{"compound": "TiNi3Al2", "space_group": "P4/mmm, No. 123", "method": "r2SCAN", "θ_CW [K]": 270}